DFT results

| Formula | Space group | Case | Method | Remark | Result | experiment |
|---|---|---|---|---|---|---|
| (110)-oriented intermetallic CoCu₃Al surface | I4mm | film thickness 7.5 Å | HSE06 hybrid DFT | doubtful: the result may owe much to the strain of another method's geometry | net magnetic moment μ 0.42 μB per atom | - |
| Pb₂CdSn₂S₅ (lead cadmium tin sulfide) | R3̄m | - | HSE06 hybrid DFT | - | theoretical energy gap 0.63 eV | - |
| Ag₆InSb (silver indium antimonide) | P4/mmm | Li on the Ag site (next to 8 Ag, 2 In and 2 Sb), sublattice concentration 1/24 | HSE06 hybrid DFT | - | D(E) averaged from about 0.4 eV below to about 0.4 eV above EF 0.232 states/eV per atom | - |
| Ba₄LaO₅ (barium lanthanum oxide) | I4 | (100)-oriented surface, film thickness 12.8 Å | HSEsol | - | D(E) averaged from about 0.2 eV below to about 0.2 eV above EF 0.210 states/eV per atom | - |
| SnPb₄SSe₄ | C2/m | - | revTPSS | doubtful: it includes the strain energy of another functional's geometry | E_f -0.55 eV/atom | - |
| Ni₅AsTe₂ | I4/mmm | 2D sheet, 2L | rev-vdW-DF2 | - | D(E) averaged from about 0.2 eV below to about 0.2 eV above EF 0.753 states/eV per atom | - |
| 3R-silver gallium oxide | - | - | TPSS | - | theoretical width of the largest electronic gap close to EF 0.686 eV; theoretical E_gap (HOMO-LUMO) 0.686 eV | band gap = 2.38 eV (α, delafossite) |
| MgBaAsF | - | (100)-cut slab, film thickness ~11 Å, plane indexed on the ordered lattice, Bi replacing the outermost As atoms | HSE06 hybrid DFT | - | theoretical minimum vertical band gap 0.860 eV | - |
| intermetallic CoAuCu₄Sn₆ | C2/m | - | DFT (PBEsol) | - | E_f -0.10 eV/atom | - |
| MnBSi | P21/m | (010) surface, 4.3 Å film | DFT (PBEsol) | - | average distance from each atom to its closest neighbor 1.931 Å; film thickness measured between the outermost atomic centers 3.167 Å; shortest nearest-neighbor distance 1.718 Å | - |
| intermetallic RhSn₂ | I4/mcm | Si on the Rh site, sublattice concentration 1/8 | MS1 | doubtful: it includes the strain energy of another functional's geometry | substitution energy 2.68 eV | - |
| LaAg₂O₄ (lanthanum silver oxide) | I4₁/a | neutral interstitial O, calculated in a cell of 28 atoms | DFT (PBEsol) | - | D(E) averaged from about 0.4 eV below to about 0.4 eV above EF 0.410 states/eV per atom | - |
| Ba₂CaPt₇B₂ (barium calcium platinum boride) | C2/m | neutral Pt vacancy defect (12-fold site), 36 atoms per supercell, pure elements as reference | PET-OMat-S (machine-learned potential) | - | formation energy E_f 1.53 eV | - |
| CdCuCsSeS | C2/m | - | r²SCAN+rVV10 | - | volume per atom 27.7 Å³ per atom | - |
| FeCo₃Ge (iron cobalt germanide) | Cmcm | (001)-oriented surface, film thickness 4.0 Å | HSE06 hybrid DFT | - | work function 4.30 eV | - |
| Cr7Se8 | C2/m | neutral N interstitial, 30-atom cell | HSE06 hybrid DFT | - | total spin moment ms of the cell 6.759 μB; largest atomic spin magnetic moment 3.503 μB | - |